Calculated properties

alpha-aluminum oxide (No. 167), C$_\text{O}$-Zr$_\text{Al}$ pair, charge +1, C1 symmetry, local vibrational mode: the only one; DFT (r2SCAN) (remark: its lab check passed, but had no case like this; may lie within the host's longitudinal optical band); ω$_{harm}$ 902 1/cm; harmonic wavenumber for a supercell of 80 lattice sites with single-k-point sampling 931 1/cm; harmonic LVM frequency (defect carbon as ¹³C instead of ¹²C) 886 1/cm
the reaction RuCp2* → Ru(cyclo[CCHCHCHCH])(Cp)* + H* on Ru(0001) precovered with 3.8 CO per nm², 1.59 nm² cell; harmonic transition-state theory on rev-vdW-DF2 (remark: this method missed its lab check on clean surfaces' barriers; may be too fast, as any rise to the separated fragments isn't counted); log10 of the forward rate constant in s⁻¹ at 200 °C 10.9; log10 of the forward rate constant in s⁻¹ at 300 °C 11.2; log10 of the forward rate constant in s⁻¹ at 400 °C 11.5